PBEsol run on Si: the Si(001) surface with 1 C, 2 Cl and 1 Si added, structure fe144f finished: energy relative to the starting structure = -1.62 eV